Computed values

Within PBEsol, IrNiSi in P-62m is found to have a density of states within about 0.4 eV of the Fermi level of 0.528 states/eV per atom.
Within PBEsol, a neutral N-on-Cl antisite in H12CrN4Cl2I in C2/m (40-atom cell) is found to have a net spin moment of the cell of 4 μB.
Within PET-MAD-S 1.6 (machine-learned potential), the (0001) surface plane of hcp lithium metal (5.1 Å film) is found to have a surface energy of 0.54 J/m².
ZrNb2C3 in Immm was studied in PET-MAD-S 1.6 (machine-learned potential), where its volume equals 11.8 Å³ per atom.